| Formula | Case | Method | Remark | Result |
|---|---|---|---|---|
| hydroxylated anatase TiO2(001), with 4.7 terminal OH per nm² | Ti atom (in C9H24N3Ti; bonded to 3 N, and to O of the surface) of the adsorbed product of the step O-H* + Ti(NEtMe)4 → O-Ti(NEtMe)3* + HNEtMe, coverage 0.78 per nm² | PBEsol ΔSCF on r²SCAN+rVV10 geometries | not checked against measurements; the real surface's full reconstruction is left out; the product may have lower forms; less sure for a transition metal in a compound | core-level Ti 2p3/2 binding-energy shift (relative to Ti bonded to 4 N in gaseous Ti(NEtMe)4) 0.40 eV |
| bare TiN(100) | Ti atom (bonded to 4 Br, and to N of the surface) of intact adsorbed TiBr4, coverage 0.86 per nm² | r²SCAN ΔSCF on r²SCAN+rVV10 geometries | not checked against measurements; less sure for a transition metal in a compound | work-function-corrected Ti 2p3/2 binding energy shift vs. Ti with 4 bonded Br neighbours in TiBr4 vapour (Φ of the adsorbate-free surface added) -6.71 eV; titanium 2p3/2 chemical shift (initial-state part, relative to titanium bonded to 4 Br in TiBr4 vapour, after adding the work function of the surface without adsorbates) -3.22 eV; final-state (FS) term of the Ti 2p3/2 CLS (ref. Ti bound to 4 Br in TiBr4 gas, adsorbate-free surface WF added) -3.49 eV |